Computed values

| formula | space group | system | theory | remark | substitution energy [eV] |
|---|---|---|---|---|---|
| Bi2Sb2Te3 | R-3m, rhombohedral | point defect Pb_Bi, 1/8 substitution | MS1 | doubtful: it includes the strain energy of another functional's geometry | 0.30 |
| Rh3Te8 | R-3, rhombohedral | point defect Br_Te (4-fold site), 1/24 substitution | PET-OMAD-S (machine-learned potential) | - | 0.67 |
| Ag3CrS4 | I-42m, tetragonal | point defect Sb_S, 1/16 substitution | TM | doubtful: it includes the strain energy of another functional's geometry | 1.39 |
| MnCu6O8 | I4/mmm, tetragonal | point defect Li_Cu, 1/12 substitution | r2SCAN+rVV10 | doubtful: it includes the strain energy of another functional's geometry | -1.86 |
| tetragonal V2MnO4 | I4_1/amd, tetragonal | point defect Ti_V, 1/8 substitution | hybrid DFT (HSE06) | not the ground state; doubtful: it includes the strain energy of another functional's geometry | -1.48 |
| CrMoW3N5 | P3m1, trigonal | point defect Sn_Mo, 1/4 substitution | DFT-PBEsol | - | 3.51 |
| CuPr2BaO5 | P4/mbm, tetragonal | point defect F_O (4-fold site), 1/20 substitution | SevenNet-l3i5 (machine-learned potential) | - | -1.51 |
| TaBiBa2O6 | R-3, rhombohedral | point defect Pd_Bi, 1/4 substitution | r2SCAN+rVV10 | doubtful: it includes the strain energy of another functional's geometry | 2.28 |
| YNiIn2 | Cmcm | Zn substituting for Ni, 1 in 8 | SevenNet-l3i5 (machine-learned potential) | - | 0.34 |
| Ti2Ba3O6 | I4/mmm, tetragonal | point defect Cd_Ti, 1/6 substitution | hybrid DFT (HSE06) | - | 2.76 |
| pyrite-type PdSe2 | - | point defect Zn_Pd, 1/8 substitution | hybrid DFT (HSE06) | - | -0.21 |
| HfWSi2C4 | P3m1 | In substituting for Si (site 1 of 2), 1 in 8 | PET-MAD-S 1.6 (machine-learned potential) | - | 2.77 |
| Ta2CoAl3 | R-3m | W substituting for Ta, 1 in 8 | DFT (r2SCAN) | - | 0.42 |
| Zn8S3Se3Te2 | P3m1 | Bi substituting for Te (site 1 of 2), 1 in 6 | TM | doubtful: it includes the strain energy of another functional's geometry | 1.77 |
| CdI2-type HfTe2 | - | point defect Mg_Hf, 1/9 substitution | DFT (r2SCAN) | doubtful: it includes the strain energy of another functional's geometry | 1.73 |
| ZnHf2 | I4/mmm, tetragonal | point defect Ti_Hf, 1/18 substitution | PET-OMat-S (machine-learned potential) | - | 0.15 |
| Al3NiTi12 | P4/mmm, tetragonal | point defect Ge_Al (site 2 of 2), 1/6 substitution | optB88-vdW | doubtful: it includes the strain energy of another functional's geometry | -0.55 |
| Sn4Cu3PdLa2 | C222, orthorhombic | point defect Ga_Sn (site 2 of 3), 1/12 substitution | SevenNet-0 (machine-learned potential) | - | 0.06 |
| ordered Sn0.2Ge0.4Si0.4 | P-1, triclinic | point defect Pb_Sn, 1/6 substitution | DFT-PBEsol | - | 0.62 |
| ZrNi2Ge2 | I4/mmm, tetragonal | point defect Al_Ge, 1/10 substitution | PET-MAD-S 1.6 (machine-learned potential) | - | 0.01 |
| Ga5P3Se3 | Pm, monoclinic | point defect As_Se (2-fold site), 1/9 substitution | vdW-DF3-opt1 | doubtful: it includes the strain energy of another functional's geometry | 1.37 |
| tetragonal TiPbO3 | - | point defect C_O (1-fold site), 1/18 substitution | hybrid DFT (HSE06) | - | 8.02 |
| AlB2-type MgB2 | P6/mmm | Na substituting for Mg, 1 in 8 | DFT (r2SCAN) | - | 1.61 |
| Rh2RuZr3 | P-3m1, trigonal | point defect Hf_Zr (next to 5 Rh and 3 Ru), 1/18 substitution | DFT-PBEsol | - | -0.17 |
| D022 Al3Nb | I4/mmm, tetragonal | point defect Mg_Nb, 1/9 substitution | PET-OMAD-S (machine-learned potential) | - | 2.15 |
| Ga2ZnSe4 | P-42m, tetragonal | point defect As_Se, 1/16 substitution | DFT-PBEsol | - | 1.67 |
| Pd4CaGe2 | P4_2/mnm, tetragonal | point defect Au_Pd, 1/16 substitution | optB88-vdW | doubtful: it includes the strain energy of another functional's geometry | 0.51 |
| CuBS2 | I-42d, tetragonal | point defect In_B, 1/8 substitution | AM05 | doubtful: it includes the strain energy of another functional's geometry | 0.94 |
| Y2IrNi3As4 | P-4m2 | Pb substituting for As (site 1 of 3), 1 in 16 | hybrid DFT (HSE06) | - | 1.91 |
| InAu3Pd | C2/c, monoclinic | point defect Al_In, 1/6 substitution | hybrid DFT (HSE06) | doubtful: it includes the strain energy of another functional's geometry | -0.30 |
| AlB2-type ScB2 | - | point defect N_B, 1/16 substitution | DFT-PBEsol | - | 0.34 |
| 2H-VS2 | - | point defect Ta_V, 1/8 substitution | rev-vdW-DF2 | - | -0.32 |